DFT results

[DFT-LDA] Al-Pt compound AlPt3 (Pm-3m): computed energy band gap = 0.00 eV